Task: estimate the DD-r2SCANH result for triclinic C₆H₉N₅Pd (P1̄) (at p = 2 GPa).
Answer: theoretical minimum direct band gap 6.118 eV

Q: What does DFT (LDA) give for triclinic cadmium hafnium tin oxide (Cd₄Hf₃SnO₁₂) (P1̄) (uniaxial [001] strain of -3%)?
A: The theoretical minimum direct band gap is 2.111 eV.

Task: estimate the DFT-r2SCAN result for K4TlInCl6 (C2/m) (+1.5% biaxial strain in the (010) plane).
Answer: theoretical minimum direct band gap 3.820 eV

Task: estimate the N12-SX result for monoclinic Zn₃Cd₃S₄Se₂ (C2/m).
Answer: theoretical minimum direct band gap 1.051 eV